| crystal | symmetry | case | method | remark | result |
|---|---|---|---|---|---|
| cubic Co16 Mg1 S32 Zn7 | P4̄3m | (100) surface, spin-restricted | r2SCAN | may be polar | γ_surf 1.07 J/m^2 |
| TiGaSn | Fddd | - | r2SCAN | - | ΔH_f -0.14 eV/atom |
| cubic Fe4 Hf1 Nb1 | F4̄3m | - | r2SCAN | - | ΔH_f -0.13 eV/atom |
| ScGeNbO6 | Pbcn | - | r2SCAN | - | cell volume per atom 10.8 Å³ per atom |
| rhombohedral Fe(OH)₃·H₂O | R3 | - | r²SCAN+U+rVV10 | the magnetic order is undecided | maximum atomic magnetic moment μ_max 3.97 μ_B; magnetization 0.25 T; FM stabilisation energy against the most favourable competing order -71.3 meV per magnetic atom |
| KCaGd3Y2O5Cl6 | P31m | - | r2SCAN | - | spin-spiral energy gain over the lowest collinear state 0.0 meV per magnetic atom; spin-spiral rotation angle per unit length 0 ° per nm; departure from collinearity between the closest mutually rotated neighbouring moments in the spiral 0.00 deg |
| triclinic K11 O16 P4 Rb3 Se3 | P1 | (101̄) surface | r2SCAN | - | γ_surf 0.26 J/m^2 |
| cubic Ba1 Cl8 Cs6 | Fm3̄m | (311) surface | r2SCAN | - | γ_surf 0.20 J/m^2 |